Computed values

monoclinic ZrO2 (P2_1/c), Si dopant on a Zr site paired with an Al dopant on a Zr site (Si_Zr–Al_Zr), charge 0, spin 1/2, about C1 symmetry, nucleus: Zr with 7 O at 2.07 to 2.22 Å, 2.22 Å from the atom with the most spin / HSE06 (remark: a lower, rearranged state exists; the isotropic part is numerically unsure by about 3 MHz; the isotropic part lacks core polarization) / zirconium-91 principal hyperfine coupling (smallest in magnitude) 10.5 MHz / A(⁹¹Zr) principal value (middle in magnitude) 11.0 MHz / zirconium-91 principal hyperfine coupling (largest in magnitude) 12.9 MHz